Formula, Space group, Method, Result
La2VIr3P4, P-4m2, DFT (r2SCAN), field gradient Vzz (La) 2.73 ×10²¹ V/m²; field gradient's asymmetry (La) 0.92; quadrupole coupling size (La) 13.6 MHz; highest NQR line (La) 2.65 MHz; field gradient Vzz (V) 1.21 ×10²¹ V/m²; field gradient's asymmetry (V) 0.00
AlPu3S6, Cmc21, DFT (r2SCAN), field gradient Vzz (Al) -0.67 ×10²¹ V/m²; field gradient's asymmetry (Al) 0.19; quadrupole coupling size (Al) 2.37 MHz; highest NQR line (Al) 0.705 MHz
CsHF3, P21/c, DFT (r2SCAN), field gradient Vzz (Cs) -2.30 ×10²¹ V/m²; field gradient's asymmetry (Cs) 0.47; quadrupole coupling size (Cs) 0.191 MHz; highest NQR line (Cs) 0.040 MHz; field gradient Vzz (H) 1.08 ×10²¹ V/m²; field gradient's asymmetry (H) 0.07
La6Si2AsI3, C2/m, r2SCAN+rVV10, field gradient Vzz (Si) 1.04 ×10²¹ V/m²; field gradient's asymmetry (Si) 0.00; field gradient Vzz (As) 3.36 ×10²¹ V/m²; field gradient's asymmetry (As) 0.04; quadrupole coupling size (As) 25.3 MHz; highest NQR line (As) 12.6 MHz
La4ZnSe3, I4/mmm, r2SCAN+rVV10, field gradient Vzz (Zn) 1.62 ×10²¹ V/m²; field gradient's asymmetry (Zn) 0.00; quadrupole coupling size (Zn) 4.78 MHz; highest NQR line (Zn) 1.43 MHz
CuC2N3, Cmcm, r2SCAN+rVV10, field gradient Vzz (Cu) -12.5 ×10²¹ V/m²; field gradient's asymmetry (Cu) 0.01; quadrupole coupling size (Cu) 66.3 MHz; highest NQR line (Cu) 33.1 MHz; field gradient Vzz (C) -2.48 ×10²¹ V/m²; field gradient's asymmetry (C) 0.21
Cs2TlBr3, C2/m, r2SCAN+rVV10, field gradient Vzz (Tl) 1.18 ×10²¹ V/m²; field gradient's asymmetry (Tl) 0.39
LaYInSn, Amm2, DFT (r2SCAN), field gradient Vzz (La) -4.36 ×10²¹ V/m²; field gradient's asymmetry (La) 0.65; quadrupole coupling size (La) 21.7 MHz; highest NQR line (La) 4.45 MHz; field gradient Vzz (Y) -1.33 ×10²¹ V/m²; field gradient's asymmetry (Y) 0.30
ZrFe5Al7, Imm2, DFT (r2SCAN), field gradient Vzz (Zr) 2.12 ×10²¹ V/m²; field gradient's asymmetry (Zr) 0.29; quadrupole coupling size (Zr) 9.00 MHz; highest NQR line (Zr) 2.66 MHz
Mg13Mn, C2/m, DFT (r2SCAN), field gradient Vzz (Mn) 1.13 ×10²¹ V/m²; field gradient's asymmetry (Mn) 0.91; quadrupole coupling size (Mn) 9.05 MHz; highest NQR line (Mn) 2.43 MHz
BaCa4Ge3, P4/mmm, DFT (r2SCAN), field gradient Vzz (Ba) 6.94 ×10²¹ V/m²; field gradient's asymmetry (Ba) 0.00; quadrupole coupling size (Ba) 39.6 MHz; highest NQR line (Ba) 19.8 MHz; field gradient Vzz (Ca) -0.50 ×10²¹ V/m²; field gradient's asymmetry (Ca) 0.95
CaCo2In3, Cmcm, DFT (r2SCAN), field gradient Vzz (Ca) -3.67 ×10²¹ V/m²; field gradient's asymmetry (Ca) 0.23; quadrupole coupling size (Ca) 3.62 MHz; highest NQR line (Ca) 0.771 MHz; field gradient Vzz (Co) 1.31 ×10²¹ V/m²; field gradient's asymmetry (Co) 0.40
Hf2SnP, P63/mmc, DFT (r2SCAN), field gradient Vzz (P) 0.35 ×10²¹ V/m²; field gradient's asymmetry (P) 0.00
CaMnO3, Imma, r2SCAN+U, field gradient Vzz (Ca) -2.17 ×10²¹ V/m²; field gradient's asymmetry (Ca) 0.43; quadrupole coupling size (Ca) 2.14 MHz; highest NQR line (Ca) 0.449 MHz; field gradient Vzz (Mn) -0.32 ×10²¹ V/m²; field gradient's asymmetry (Mn) 0.57
Sc2MgAl, P4/mmm, DFT (r2SCAN), field gradient Vzz (Sc) -0.43 ×10²¹ V/m²; field gradient's asymmetry (Sc) 0.10; quadrupole coupling size (Sc) 2.28 MHz; highest NQR line (Sc) 0.488 MHz; field gradient Vzz (Mg) -0.60 ×10²¹ V/m²; field gradient's asymmetry (Mg) 0.00
Ti4CuAg, P4/mmm, DFT (r2SCAN), field gradient Vzz (Cu) -4.32 ×10²¹ V/m²; field gradient's asymmetry (Cu) 0.00; quadrupole coupling size (Cu) 23.0 MHz; highest NQR line (Cu) 11.5 MHz; field gradient Vzz (Ag) -4.82 ×10²¹ V/m²; field gradient's asymmetry (Ag) 0.00
Y2Co5Si4, Fmmm, DFT (r2SCAN), field gradient Vzz (Y) 3.82 ×10²¹ V/m²; field gradient's asymmetry (Y) 0.37; field gradient Vzz (Si) 4.45 ×10²¹ V/m²; field gradient's asymmetry (Si) 0.96
C32H20CrF10O4P2, P-1, r2SCAN+rVV10, field gradient Vzz (Cr) 6.89 ×10²¹ V/m²; field gradient's asymmetry (Cr) 0.17; quadrupole coupling size (Cr) 25.0 MHz; highest NQR line (Cr) 12.6 MHz; field gradient Vzz (P) -9.10 ×10²¹ V/m²; field gradient's asymmetry (P) 0.61
ScHfRh2, P4/mmm, DFT (r2SCAN), field gradient Vzz (Sc) -0.43 ×10²¹ V/m²; field gradient's asymmetry (Sc) 0.00; quadrupole coupling size (Sc) 2.28 MHz; highest NQR line (Sc) 0.488 MHz; field gradient Vzz (Rh) 0.17 ×10²¹ V/m²; field gradient's asymmetry (Rh) 0.00
C10H9N3OS, P-1, r2SCAN+rVV10, field gradient Vzz (O) -12.7 ×10²¹ V/m²; field gradient's asymmetry (O) 0.81; quadrupole coupling size (O) 7.87 MHz; highest NQR line (O) 2.15 MHz; field gradient Vzz (S) 20.7 ×10²¹ V/m²; field gradient's asymmetry (S) 0.74
W2MoSe4S2, P3m1, r2SCAN+rVV10, field gradient Vzz (Mo) -6.31 ×10²¹ V/m²; field gradient's asymmetry (Mo) 0.00; quadrupole coupling size (Mo) 3.36 MHz; highest NQR line (Mo) 1.01 MHz
Pt2InGa, Pmmn, DFT (r2SCAN), field gradient Vzz (In) 8.51 ×10²¹ V/m²; field gradient's asymmetry (In) 0.71; quadrupole coupling size (In) 159 MHz; highest NQR line (In) 25.3 MHz; field gradient Vzz (Ga) -4.23 ×10²¹ V/m²; field gradient's asymmetry (Ga) 0.12
TlAg2GaTe4, I-4, r2SCAN+rVV10, field gradient Vzz (Te) -28.6 ×10²¹ V/m²; field gradient's asymmetry (Te) 0.73
EuMgPd, Pnma, DFT (r2SCAN), field gradient Vzz (Eu) 6.78 ×10²¹ V/m²; field gradient's asymmetry (Eu) 0.22; quadrupole coupling size (Eu) 148 MHz; highest NQR line (Eu) 44.0 MHz; field gradient Vzz (Mg) -0.20 ×10²¹ V/m²; field gradient's asymmetry (Mg) 0.40